Formula & Symmetry & System & Method & Remark & Result \\
\hline
PbTiO2S & P4/mmm & - & r²SCAN & doubtful & electron effective mass 0.62 mₑ \\
PbCd3S2Se2 & Cm & -1% equibiaxial strain in (100) & GGA-PBEsol & - & strain energy 0.841 meV atom⁻¹; mean in-plane stress σ∥ (positive = tensile) -0.390 GPa \\